Calculated properties

When La2LuScO6 (11-20) (P-6m2) (7.5 Å film) is calculated with GGA-PBEsol, the electron affinity (EA) is 1.69 eV.
We ran GGA-PBEsol on BeZnS2 (010) (Cm) (7.2 Å film) and found that its electron affinity (EA) is 3.31 eV.